First-principles data

| Crystal | Symmetry | Functional | Remark | Computed band-gap energy [eV] |
|---|---|---|---|---|
| orthorhombic Cs3AtO4 | Imm2 | hybrid DFT (HSE06) | - | 3.2 |
| triclinic CsZnVP6O18 | P1 | hybrid DFT (HSE06) | - | 3.5 |
| monoclinic Fe5Pd2Pt5 | C2/m | hybrid DFT (HSE06) | - | 0.0 |
| trigonal K3HoOs2O9 | P-3m1 | DFT (r2SCAN) | 4f levels left out | 0.0 |
| trigonal Fr3LaBi2O6 | P-3m1 | hybrid DFT (HSE06) | - | 3.9 |
| tetragonal AcCmV2O8 | I-4m2 | hybrid DFT (HSE06) | - | 4.3 |
| monoclinic MnNb2S6 | C2/m | hybrid DFT (HSE06) | - | 0.1 |
| triclinic Y6OsI10 | P-1 | hybrid DFT (HSE06) | - | 0.7 |